First-principles data

When an orthorhombic AgBaLaTe₃(001) slab (Cmcm, #63) is calculated with DFT-r2SCAN, the surface energy γ is 0.44 J m-2. When an orthorhombic Mg₂Pd₃Y₃(130) slab (Cmcm, #63) is calculated with DFT-r2SCAN, the surface energy γ is 1.07 J m-2.